Task: estimate the r2SCAN result for the (101) facet of Pb$_2$TiTcO$_6$ (lead titanium technetium oxide) in C2/m.
Answer: valence band maximum below the vacuum level 4.10 eV